We ran PBEsol on Ru atom migration along the coincidence-matched Ir(111)/TiN(111) heterointerface with Ti-terminated TiN (surface cell ratio 16:13, misorientation 13.9°, ε1 = 0.8% and ε2 = 0.8% in TiN) (remark: the same calculation in r2SCAN missed its lab check; an idealized interface; metastable, as the host can rebuild around the defect) and found that its energy of the pair of substitutional Ru and a vacancy on Ir sites above the most stable state of Ru there is 1.47 eV.
When a metal with a share of the trapped electrons at interstitial H (charge -1; with two electrons trapped on metals) in amorphous In-Ga-O with In:Ga = 2:1 is calculated with r2SCAN ΔSCF (remark: not checked against measurements; a learned potential made the glass; some sites may ionize in a larger cell; some sites aren't minima in HSE06; some sites include a lasting rearrangement of the glass; most sites are probably less stable than at charge +1), the scatter (1σ) of the core-level In 3d binding-energy shift (over 48 sites where that is In) is 0.27 eV.
When CH2C(CH2)NH2 adsorbed on Ni/Si-terminated NiSi(010) (axes b < a < c) is calculated with optB88-vdW//rev-vdW-DF2 (remark: the same calculation in rev-vdW-DF2 missed its lab check), the formation energy (against CH4(g), NH3(g) and H2(g)) is 1.54 eV.
We ran r2SCAN+rVV10 on a gain peak (mostly the N-H stretch of hydrogen-bonded NH bonded to Ga and Hf) in the infrared difference spectrum (after less before, reacting groups only, field normal to the surface, 20 cm-1 line width) of the step N-H* + HfCl4 → N-HfCl3* + HCl on NH$_2$/H-terminated GaN(10$\bar{1}$0) (one NH$_2$ on each surface Ga, one H on each surface N) (1.0 nm² supercell) (remark: the product may have lower forms) and found that its harmonic wavenumber is 3248 cm-1.
We ran optB88-vdW//rev-vdW-DF2 on TiI4 adsorbed on Al-terminated γ-TiAl(110) precovered with 8.8 CH3 per nm² (1.37 nm² cell) (remark: the same calculation in rev-vdW-DF2 missed its lab check on clean surfaces; the surface itself rearranges; the layer rearranges into a lower form than its reference; the layer has a lower arrangement that the search missed; the search may have missed a lower arrangement of the layer; may include a further rebuilding of the surface; the layer is metastable) and found that its adsorption energy (negative if bound) is -0.92 eV.
We ran r2SCAN on I trapped at a vacancy of N in TaN (P-62m) (I next to 5 Ta and 6 N) (remark: not checked against measurements; the small cell strains the interstitial, raising its energy; the small cell strains the trapped impurity, raising its energy) and found that its binding energy of interstitial I to the vacancy (positive if they attract, without zero-point energy) is 3.56 eV and its binding energy of interstitial I to the vacancy (positive if they attract, with zero-point energy) is 3.56 eV.
When the third transition state in the aqueous oxidation of the Ge-Si bond of Ge(SiH3)3-SiH3 (a cluster model of SiGe) by H2O2 with NH3 (3 further explicit waters, etchant at 1 mol/L, its parts already together, multistep oxidation; at this point: Ge-O forms and O-O breaks) is calculated with ωB97M-V/SMD//B3LYP-D4, the intrinsic atomic orbital charge on the central Ge is -0.57 e, the intrinsic atomic orbital charge on the leaving Si is 1.02 e and the Ge-O Wiberg bond order (forming bond) is 0.09.
We ran HSE06 on oxygen interstitial defect in a-Ga-Zn-O, Ga/Zn = 5/1 (site hosting a peroxo group at defect charge 0, one O having Ga and Zn neighbors at 2.00 and 2.32 Å respectively, its partner two Ga at 1.89 and 1.93 Å) (remark: a learned potential made the glass; not checked against measurements, and a related check on crystals missed; a single hole may be bound too weakly; one site in one model) and found that its effective correlation energy U is -0.47 eV.
When the gas-phase conversion of SiCl$_2$(NH$_2$)$_2$ to SiCl(NH$_2$)$_3$ via protonolysis by NH$_3$ with release of HCl is calculated with CCSD(T)//ωB97X-D3(BJ) (remark: the same calculation in ωB97M-V missed its lab check on activation energies; the saddle lies below the separated products), the activation enthalpy at 298 K (from separated reactants, singlet path) is 10.6 kJ/mol.
When the reaction Y* + 3 F* + 2 Al(CH3)3(g) → YF(CH3)2(g) + 2 AlF(CH3)2(g) at the added Y atom (originally bonded to 6 F) on (010) surface of YF$_3$ with one extra YF$_3$ unit (surface unit cell of 1.66 nm²) is calculated with ωB97M-V//r2SCAN+rVV10 (remark: r2SCAN+rVV10 missed its lab check on which materials etch), the overall reaction energy per atom removed is 4.61 eV.
We ran HSE06 on r2SCAN geometries on an O atom (bonded to 4 Zn; 3.66 Å from the defect) at interstitial H (charge +1; as a hydroxyl; nearest metals Zn at 2.4 Å, Zn at 2.4 Å, Zn at 2.6 Å, In at 2.6 Å and In at 2.9 Å) in amorphous In-Zn-O with In:Zn = 1:3 (remark: such values missed their lab check; a learned potential made the glass) and found that its quadrupole coupling C_Q of ¹⁷O is -2.15 MHz.
We ran rev-vdW-DF2 on the reaction SiH3Br* → SiH2Br* + H* on Si-terminated ZrSi2(021) (axes c < a < b) (remark: not checked against measurements) and found that its reaction energy (each species adsorbed separately) is -1.24 eV.